When gaseous Nb(SiMe3)F4 (name: tetrafluoro(trimethylsilyl)niobium) is calculated with ωB97X-D3(BJ), the ∠(F–Nb–Si)_max is 113 degrees.